Computed values

GGA-PBEsol run on Zn₄Rh₄MgLi₃ [Cm] finished: atomic volume = 13.2 Å³/atom
GGA-PBEsol run on ZnMnSc₆N₂ [R32] finished: atomic volume = 16.4 Å³/atom
GGA-PBEsol run on Al₄Ca₃SrO₁₀ [P1] finished: atomic volume = 11.5 Å³/atom
PET-OMAD-S (machine-learned potential) run on BiMg₂KRbSb [Imm2] finished: atomic volume = 33.1 Å³/atom
GGA-PBEsol run on K₃RbCl₈ [P1] finished: atomic volume = 32.2 Å³/atom
AM05 run on PtNiTa₅Ti [Pmm2] finished: atomic volume = 16.2 Å³/atom
HSE run on MgHgS2 [R-3m] finished: atomic volume = 24.4 Å³/atom
r²SCAN run on PdPt₄Ti₅ [P4/mmm] finished: atomic volume = 15.3 Å³/atom